Calculated properties

HISS run on half-Heusler NbCoGe, (110) slab, film thickness 10.0 Å (remark: doubtful: it includes the strain energy of another functional's geometry) finished: surface energy = 2.89 J/m²
DFT-HSE06 run on YbAl₂Ge₂, (0001) slab, around 14 angstroms thick, outermost aluminum swapped out for indium (remark: doubtful) finished: density of states within about 0.2 eV of the Fermi level = 0.162 states/eV per atom